First-principles data

Q: What does PBE give for rhombohedral SrGeSe3 (R32, #155) (remark: doubtful)?
A: The density of states within about 0.2 eV of the Fermi level is 0.307 states/eV per atom.

Task: estimate the LDA result for rhombohedral Sc2Sb2Te3 (R-3m, #166).
Answer: density of states within about 0.2 eV of the Fermi level 1.003 states/eV per atom

Task: estimate the PBEsol result for trigonal InB2Sb3 (P3m1, #156) (at a pressure of 1.5 GPa) (remark: doubtful).
Answer: density of states within about 0.2 eV of the Fermi level 0.334 states/eV per atom

Q: What does rev-vdW-DF2 give for a sheet of TiMoTe4?
A: The density of states within about 0.2 eV of the Fermi level is 0.797 states/eV per atom.